r²SCAN run on rhombohedral MgAl10O16 (magnesium aluminum oxide) in R3m, calculated at 600 K finished: phonon frequency below which 50% of the heat is carried for a grain size of 100 nm = 142 1/cm, phonon frequency below which 90% of the heat is carried for a grain size of 100 nm = 282 1/cm